Calculated properties

* InAl7N8 (Cm), K on Al's site, an ordered alloy, on the 2a site with 4 N neighbours at a mean 1.91 Å: HSE06 hybrid DFT (remark: a lower state may be missing; the host's gap may be too narrow) (1-/2-) level relative to the valence band maximum 1.94 eV, (1-/2-) level's depth below the conduction band minimum 2.61 eV